Calculated properties

| formula | symmetry | functional | result | measured |
|---|---|---|---|---|
| BeCu2BS4 | I-4, no. 82 | DFT-PBE | crystallographic density Dx 3.75 g/cm³; E_hull (compound itself excluded from the hull) 4 meV/atom; cohesive energy 4.15 eV/atom; Fermi-level density of states 0.76 per eV per atom | - |
| Cs3NiO6 | P-1, no. 2 | r2SCAN+U | crystallographic density Dx 4.05 g/cm³; E_hull (compound itself excluded from the hull) 4 meV/atom | - |
| ordered GeSe0.5S0.5 | R3m, no. 160 | r2SCAN+rVV10 | crystallographic density Dx 4.90 g/cm³; E_hull (compound itself excluded from the hull) 81 meV/atom; cohesive energy 3.66 eV/atom | - |
| NaLa2TaO6 | P21/c | DFT-r2SCAN | crystallographic density Dx 6.91 g/cm³; E_hull (compound itself excluded from the hull) -6 meV/atom; cohesive energy 6.75 eV/atom | - |
| YLiRb2H6 | Fm-3m, no. 225 | DFT-PBE | crystallographic density Dx 2.67 g/cm³; E_hull (compound itself excluded from the hull) 134 meV/atom; cohesive energy 2.35 eV/atom | - |
| TlNi2Y4Ge4 | C2/m, no. 12 | DFT-r2SCAN | crystallographic density Dx 7.30 g/cm³; E_hull (compound itself excluded from the hull) 7 meV/atom; cohesive energy 4.75 eV/atom; Fermi-level density of states 0.31 per eV per atom | - |
| NiBaN | Cmcm, no. 63 | DFT-r2SCAN | crystallographic density Dx 5.59 g/cm³; E_hull (compound itself excluded from the hull) 37 meV/atom; cohesive energy 4.38 eV/atom; Fermi-level density of states 0.25 per eV per atom | - |
| CdLa2Sb4 | P-4m2, no. 115 | r2SCAN+rVV10 | crystallographic density Dx 6.89 g/cm³; E_hull (compound itself excluded from the hull) 15 meV/atom; cohesive energy 3.92 eV/atom; Fermi-level density of states 0.28 per eV per atom | - |
| lithium zinc arsenide | P63mc, no. 186 | r2SCAN+rVV10 | crystallographic density Dx 4.98 g/cm³; E_hull (compound itself excluded from the hull) 29 meV/atom; cohesive energy 2.71 eV/atom | LiZnAs (zincblende, F-43m): density 4.58 g/cm³ |
| VNaF3 | Fddd, no. 70 | r2SCAN+rVV10 | crystallographic density Dx 3.38 g/cm³; E_hull (compound itself excluded from the hull) 57 meV/atom; cohesive energy 4.74 eV/atom | - |
| Au4Mg2Ho | I4/mmm, no. 139 | vdW-DF3-opt2 | crystallographic density Dx 12.46 g/cm³; E_hull (compound itself excluded from the hull) 53 meV/atom; Fermi-level density of states 0.47 per eV per atom | - |
| KCoO2 | P4/nmm | DFT-PBE | crystallographic density Dx 3.68 g/cm³; E_hull (compound itself excluded from the hull) 74 meV/atom; cohesive energy 4.21 eV/atom | density 3.65 g/cm³ (tetragonal, powder, directly measured, not X-ray density) |
| CuCo3Se4 | I-42m | DFT-r2SCAN | crystallographic density Dx 5.61 g/cm³; E_hull (compound itself excluded from the hull) 49 meV/atom; cohesive energy 3.79 eV/atom; Fermi-level density of states 0.43 per eV per atom | - |
| sodium metaborate | P21/c, no. 14 | r2SCAN+rVV10 | crystallographic density Dx 2.71 g/cm³; E_hull (compound itself excluded from the hull) 38 meV/atom; cohesive energy 5.71 eV/atom | NaBO2 (R-3c): density 2464 kg/m³ (298 K) |
| MnPb4O5 | Cmcm, no. 63 | r2SCAN+U | crystallographic density Dx 6.06 g/cm³; E_hull (compound itself excluded from the hull) 59 meV/atom | - |
| SnCdSeBr2 | Pnma, no. 62 | r2SCAN+rVV10 | crystallographic density Dx 5.35 g/cm³; E_hull (compound itself excluded from the hull) 41 meV/atom; cohesive energy 2.87 eV/atom | - |